Simulation summary

NbLaS4 [I4_1/a], same cell size and shape as LaVS4 by SevenNet-0 (machine-learned potential) → c11 93.51 GPa, c12 63.80 GPa, c13 52.40 GPa, c33 75.46 GPa, c44 13.64 GPa
Au4Ge [P4/nbm] by PET-OMAD-S (machine-learned potential) → c11 189.0 GPa, c12 118.0 GPa, c13 111.4 GPa, c33 119.0 GPa, c44 -20.82 GPa